Computed values

Within GGA-PBEsol, AgInNi2 [#164] (remark: without LO-TO splitting) is found to have a highest-frequency Γ mode without LO–TO splitting of 282 cm^-1.
Within MACE-MPA-0 (machine-learned potential), CoMoTiV [#99] (remark: without LO-TO splitting) is found to have a highest-frequency Γ mode without LO–TO splitting of 290 cm^-1.
FeRh2Al8 [Immm] was studied in MACE-MPA-0 (machine-learned potential) (remark: not the ground state; without LO-TO splitting), where its highest-frequency Γ mode without LO–TO splitting equals 386 cm^-1.
AlCa2Si [#38] was studied in LDA (remark: without LO-TO splitting), where its highest-frequency Γ mode without LO–TO splitting equals 354 cm^-1.
Ca2GeS4 [#70] was studied in GGA-PBEsol (remark: without LO-TO splitting), where its highest-frequency Γ mode without LO–TO splitting equals 403 cm^-1.
Within GGA-PBEsol, MoTaW4 [#11] (remark: without LO-TO splitting) is found to have a highest-frequency Γ mode without LO–TO splitting of 253 cm^-1.
Within GGA-PBEsol, Ag3Zr2 [#129] (remark: without LO-TO splitting) is found to have a highest-frequency Γ mode without LO–TO splitting of 219 cm^-1.
Within PET-OMat-S (machine-learned potential), CdS2Se2Zn3 [#8] (remark: without LO-TO splitting) is found to have a highest-frequency Γ mode without LO–TO splitting of 298 cm^-1.
Ba2Pd6GaAs [R-3m] was studied in GGA-PBEsol (remark: without LO-TO splitting), where its highest-frequency Γ mode without LO–TO splitting equals 289 cm^-1.
Within GGA-PBEsol, CaCo2NSi2 [#139] (remark: without LO-TO splitting) is found to have a highest-frequency Γ mode without LO–TO splitting of 963 cm^-1.
Within PET-MAD-S 1.6 (machine-learned potential), Cu8Sb [#139] (remark: without LO-TO splitting) is found to have a highest-frequency Γ mode without LO–TO splitting of 215 cm^-1.
AsGa4InSb4 [#8] was studied in PET-MAD-S 1.6 (machine-learned potential) (remark: without LO-TO splitting), where its highest-frequency Γ mode without LO–TO splitting equals 238 cm^-1.
Within GGA-PBEsol, Zr5Zn4Ga [P4/mmm] (remark: without LO-TO splitting) is found to have a highest-frequency Γ mode without LO–TO splitting of 213 cm^-1.
Within MACE-MPA-0 (machine-learned potential), AuRu2Sc3 [#123] (remark: without LO-TO splitting) is found to have a highest-frequency Γ mode without LO–TO splitting of 289 cm^-1.
Within PET-OMAD-S (machine-learned potential), C4HfMoTi2 [#12] (remark: without LO-TO splitting) is found to have a highest-frequency Γ mode without LO–TO splitting of 708 cm^-1.
Within SevenNet-l3i5 (machine-learned potential), Ag6As5Ba2 [#139] (remark: without LO-TO splitting) is found to have a highest-frequency Γ mode without LO–TO splitting of 173 cm^-1.
Al2Fe5 [#166] was studied in MEAM (force field) (remark: without LO-TO splitting), where its highest-frequency Γ mode without LO–TO splitting equals 350 cm^-1.
Within PET-OMat-S (machine-learned potential), Al4CoGe2Sc2 [#139] (remark: without LO-TO splitting) is found to have a highest-frequency Γ mode without LO–TO splitting of 368 cm^-1.
Within GGA-PBEsol, Hf3OZn [#63] (remark: without LO-TO splitting) is found to have a highest-frequency Γ mode without LO–TO splitting of 453 cm^-1.
Ga4HgP4Se [#160] was studied in PET-OMat-S (machine-learned potential) (remark: without LO-TO splitting), where its highest-frequency Γ mode without LO–TO splitting equals 360 cm^-1.
Within GGA-PBEsol, WSnF5 [C2/c] (remark: without LO-TO splitting) is found to have a highest-frequency Γ mode without LO–TO splitting of 548 cm^-1.
Within GGA-PBEsol, LaNiPdSb2 [#129] (remark: without LO-TO splitting) is found to have a highest-frequency Γ mode without LO–TO splitting of 242 cm^-1.
CoPt3Ni3 [Imm2] was studied in EAM (force field) (remark: without LO-TO splitting), where its highest-frequency Γ mode without LO–TO splitting equals 268 cm^-1.
Co5NiPt6 [#71] was studied in MACE-MPA-0 (machine-learned potential) (remark: without LO-TO splitting), where its highest-frequency Γ mode without LO–TO splitting equals 223 cm^-1.
Within GGA-PBEsol, Pd8SbP2 [C2/m] (remark: without LO-TO splitting) is found to have a highest-frequency Γ mode without LO–TO splitting of 363 cm^-1.
ZrPtGa2 [Pnma] was studied in GGA-PBEsol (remark: without LO-TO splitting), where its highest-frequency Γ mode without LO–TO splitting equals 260 cm^-1.
Within GGA-PBEsol, BaS3Sc2 [#164] (remark: without LO-TO splitting) is found to have a highest-frequency Γ mode without LO–TO splitting of 313 cm^-1.
Within r²SCAN, Al2PAs [P-6m2] (remark: without LO-TO splitting) is found to have a highest-frequency Γ mode without LO–TO splitting of 416 cm^-1.
Nb4RuV [#123] was studied in GGA-PBEsol (remark: without LO-TO splitting), where its highest-frequency Γ mode without LO–TO splitting equals 273 cm^-1.
GaIn2Sb3 [#44] was studied in GGA-PBEsol (remark: without LO-TO splitting), where its highest-frequency Γ mode without LO–TO splitting equals 205 cm^-1.
Within EAM (force field), CoCu5Ti6 [#35] (remark: without LO-TO splitting) is found to have a highest-frequency Γ mode without LO–TO splitting of 280 cm^-1.
HfMgSc2 [#123] was studied in GGA-PBEsol (remark: without LO-TO splitting), where its highest-frequency Γ mode without LO–TO splitting equals 242 cm^-1.